DFT results

trigonal BeS2Zn (P3m1, No. 156) by r2SCAN => phonon free energy at 50 K 55 meV atom⁻¹, phonon free energy at 100 K 53 meV atom⁻¹, phonon free energy at 200 K 42 meV atom⁻¹, phonon free energy at 298 K 23 meV atom⁻¹, phonon free energy at 600 K -73 meV atom⁻¹, phonon free energy at 1000 K -258 meV atom⁻¹